## bare Ti(0001) surface, ordered monolayer of the phosphonic acid C8H19O3P (R-PO(OH)2 → RPO3H* + ½ H2, R = octyl)
rev-vdW-DF2 results
remark: not checked against measurements; r2SCAN+rVV10's magnetism here may be an artefact; a small difference, which magnifies errors; at one density or more, without spin, though the layer may be magnetic; at one density or more, a packing with broken molecules is lower, so the layer may not last
differential reaction energy per molecule from 3.85 to 4.49 molecules/nm² (negative = favorable): -4.8 eV

## fluorinated m-HfO2(-111) slab with 18.3 F atoms per nm² of surface, surface Hf atom (bonded to 3 O and 4 F, and to As of the adsorbate; 2.1 Å below the adsorbate-free surface's top heavy atom) beside intact adsorbed AsH3, coverage 0.76 × 10¹⁴ cm⁻²
r2SCAN+rVV10 results
remark: the surface is metastable, as it has a lower form; a bond of the surface opens
minimum Hf–O bond length: 1.96 Å
longest Hf–O bond: 2.27 Å
minimum Hf–F bond length: 2.04 Å
longest Hf–F bond: 2.38 Å
d(Hf–As_ads): 3.07 Å

## amorphous In2O3, O atom (bonded to 4 In at 2.16 to 2.23 Å) (the lower in coupling of 2 such), defect-free, quenched sample 7
r2SCAN with semicore states results
remark: such values missed their lab check; a learned potential made the glass
oxygen-17 quadrupolar coupling C_Q: 1.69 MHz

## cubic Ga3AlP4 (space group P-43m), Co_Ga, alloy with ordered site occupancies
HSE06 hybrid DFT results
nearest-neighbor Co-P distance (charge state 0): 2.32 Å
magnitude of the Co displacement from its lattice site for defect charge 0: 0.01 Å
nearest-neighbor Co-P distance (charge state -1): 2.33 Å
magnitude of the Co displacement from its lattice site for defect charge -1: 0.00 Å

## a-GeSe, reaction Ge-Ge + HCl → Ge-Cl + H-Ge of one molecule with one Ge-Ge bond, at one 2.47 Å bond picked as typical, with the attacked Ge bonded to 2 Se and 2 Ge, and the leaving Ge to 2 Se and 2 Ge at angles of 91°, 102° and 151° to the bond, before the molecule comes
r2SCAN+rVV10 results
remark: a learned potential made the glass
Bader charge on the attacked Ge atom: 0.53 e
net Bader charge on the departing Ge: 0.52 e

## a-GeSe2, one Xe atom, single-cell bottleneck, center-to-nearest-atom distance 2.04 Å in the pristine glass, closest approach 3.29 Å between Xe and Se
PBE0-D3(BJ) on r2SCAN+rVV10 geometries results
remark: not checked against measurements; a learned potential made the glass; the top is approximate, as no saddle converged
overall permeation barrier along the optimal minimum-energy path (MEP) through the glass, referenced to the isolated gas species: 1.07 eV
ETS − E_min for diffusion (TS: highest point of the easiest path through the glass, min: lowest-energy site): 1.29 eV

## Ir interstitial in a-MgAl2O4, charge state q = -1, lowest-energy site per supercell, averaged over supercells
r2SCAN meta-GGA results
remark: a learned potential made the glass
QB(Ir): -1.10 e
total spin magnetic moment: 0.0 μ_B

## subsurface interstitial N under the Co/Si-terminated CoSi(100) surface, 1.3 N atoms/nm², most stable site up to 2.15 Å deep
BEEF-vdW on rescaled rev-vdW-DF2 geometries results
remark: the same calculation in rev-vdW-DF2 missed its lab check on pure metals
energy relative to the adsorbed state N*: 1.76 eV